Calculated properties

formula & case & functional & calculated band gap of the thin slab before the reaction step, including surface states [eV] & E$_{HOMO}$ − E$_{vac}$ of the slab before reaction [eV] & E$_{LUMO}$ − E$_{vac}$ of the slab before reaction [eV] & calculated thin-slab E$_{gap}$ incl. surface states after reaction and desorption of any volatile product [eV] & highest occupied orbital energy ε$_{HOMO}$ of the slab relative to E$_{vac}$ (post-step, any volatile product removed) [eV] & vacuum-aligned lowest unoccupied level of the product slab, free of gaseous products [eV] \\
\hline
α-cristobalite SiO2(101) with 4.9 single silanols per nm² & etch step (*NH)2(*O)SiF + CH3F(g) → (*NH)2SiF2 + *OCH3 (CH3F breaking the Si-O back bond; NH in place of two of the site's O neighbours), 1.63 nm² cell & HSE06-D3(BJ)//r²SCAN+rVV10 & 6.77 & -8.09 & -1.32 & 6.75 & -8.06 & -1.30 \\